Calculated properties

KNaMoO2F4 (P4/nmm), (100) surface, 12.0 Å film by DFT-LDA (remark: doubtful: the cells may differ in a second way, such as a distortion that only some of them made, so their differences needn't come from the stated change) -> CBM depth below vacuum 4.26 eV